Formula	Symmetry	Case	Method	Remark	Result
GaSeF	P63mc	-	GGA-PBEsol	-	softest optical mode frequency at q = 0 (negative if unstable) -48.15 cm⁻¹
Ru6CoNi3	P4mm	-3.6% biaxial strain in the (001) plane, other dimensions held	PET-OMat-S (machine-learned potential)	-	energy difference ΔE with respect to the unstrained lattice 64.93 meV per atom; avg. in-plane stress (+ = tension) -25.34 GPa
In3Ga3NP4As	P1	+1.5% biaxial strain in the (010) plane	HSE	-	calculated minimum direct band gap 0.862 eV; energy difference ΔE with respect to the unstrained lattice 4.730 meV per atom; avg. in-plane stress (+ = tension) 2.330 GPa
Zr2TiLiO6	I4/m	lattice parameters set to LiTiPb2O6 values	r²SCAN	-	magnetic moment 0.1 μB per atom
C16H22O8	P-1	at a pressure of 1 GPa	r2SCAN+D3(BJ)	doubtful	average electron effective mass 8.87 m₀
ScZn2LiO4	I-4	-	GW (G0W0@HSE06)	-	calculated E_gap 5.3 eV
Ta2SrO6	P4/mmm	-1% equibiaxial strain in (001)	GGA-PBEsol	-	absorption edge at α = 10 μm⁻¹ 3.442 eV; reflectance R at λ = 589 nm 17.55 %; refractive index at 589 nm 2.442; extinction coefficient at 589 nm 0.000; refractive index at 193 nm 1.439; extinction coefficient at 193 nm 1.698
PbY2	P4/nmm	-	HSE	-	average DOS within approximately ±0.2 eV of the Fermi level 0.361 states/eV per atom; Voigt–Reuss–Hill shear modulus 39.31 GPa; Hill-averaged Young's modulus 96.06 GPa; elastic tensor component C11 91.35 GPa; elastic tensor component C12 41.24 GPa; elastic tensor component C13 29.34 GPa